Zr3Zn3C (Fd-3m, #227), (100)-oriented surface, outermost layer Zr, subsurface 2 Zn by r²SCAN → work function 3.9 eV
Ti5AlSb2 (I4/mcm, #140), (100)-oriented surface, outermost layer Ti, subsurface Sb by r²SCAN → work function 4.2 eV